crystal	system	theory	Ga–Ga distance for the bond formed in the reaction, in the product [angstrom]	Ga–H distance for the bond formed in the reaction, in the product [angstrom]
H-precovered GaN(0001)	reaction GaCl(g) + H* → GaHCl* (insertion in a surface bond) at a surface Ga atom, H on three top atoms in four, 1.05 nm² cell	r²SCAN+rVV10	2.44	1.54